First-principles data

CoFe (112̄0) surface (space group R3̄m), thickness t = 3.7 Å by EAM (force field) -> specific surface energy 2.04 J m-2
PdNiSi₂ (010) surface (space group Pmn2₁), thickness t = 16.1 Å by vdW-DF -> specific surface energy 1.49 J m-2
A-type Y2O3 (space group P-3m1), (0001) surface, 11.6 Å film by WC (remark: doubtful: it includes the strain energy of another functional's geometry) -> specific surface energy 0.85 J m-2; vs observed: Y2O3 (cubic, Ia-3): mean surface energy = 1.66 J/m² (surface enthalpy)
BaAl₂Te₄ (100) surface (space group I422), thickness t = 16.9 Å by PBE+D4 (remark: doubtful: it includes the strain energy of another functional's geometry) -> specific surface energy 0.33 J m-2
Pt₂SeTe₃ (010) surface (space group Cm), thickness t = 8.0 Å by MACE-MPA-0 (machine-learned potential) -> specific surface energy 0.70 J m-2
Zn₂C (001) surface (space group P4₂/mnm), thickness t = 6.6 Å by PBEsol+D3(BJ) (remark: doubtful: it includes the strain energy of another functional's geometry) -> specific surface energy 1.90 J m-2
rock-salt KCl (space group Fm-3m), (001) surface, 18.7 Å film by MACE-MPA-0+D3(BJ) (machine-learned potential) -> specific surface energy 0.24 J m-2; vs observed: surface energy = 0.11 J/m² (single crystal, (001) face, 298 K, in air, cleavage)
GaAlS₃ (100) surface (space group C2/m), thickness t = 15.1 Å by revPBE (remark: doubtful: it includes the strain energy of another functional's geometry) -> specific surface energy -0.11 J m-2
Zn2CdHg3Te6 (space group Cm), (010) surface, 6.7 Å film by SevenNet-l3i5 (machine-learned potential) -> specific surface energy 0.11 J m-2
BaCdAsF (100) surface (space group P4/nmm), thickness t = 8.8 Å by PBEsol -> specific surface energy 0.66 J m-2
α-Ti (112̄0) surface (space group P6₃/mmc), thickness t = 4.3 Å by spline MEAM (force field) -> specific surface energy 1.65 J m-2; vs observed: Ti (P63/mmc): mean surface energy = 1.7 J/m²
GaAlN2 (space group P3m1), (11-20) surface, 7.9 Å film by PET-OMat-S (machine-learned potential) -> specific surface energy 1.96 J m-2
AgInTe₂ (112̄0) surface (space group R3m), thickness t = 9.3 Å by PBE -> specific surface energy 0.17 J m-2
Ni₂AgSn (110) surface (space group Fm3̄m), thickness t = 6.5 Å by PBEsol -> specific surface energy 1.35 J m-2
BaZrO₃ (100) surface (space group I4/mcm), thickness t = 9.0 Å by r2SCAN -> specific surface energy 1.34 J m-2
Sc₂O₃ (0001) surface (space group R3̄c), thickness t = 9.4 Å by PBE -> specific surface energy 1.22 J m-2